DFT-r2SCAN predicts that Cu_Ta at the (101̄2) twin boundary of WC-type TaN (lowest-energy site, one solute atom per 0.69 nm²) has a shortest Cu-N distance from the solute of 2.32 Å, a shortest Cu-Ta distance from the solute of 2.80 Å, a Bader charge of the Cu solute of -0.13 e and a Voronoi volume of the Cu solute of 14.9 Å³.